Compound; Space group; Case; Method; Defect formation energy [eV]
Mo2S2SeTe; P3m1; neutral Se vacancy, 24-atom cell, from the pure elements; r2SCAN+D3(BJ); 3.24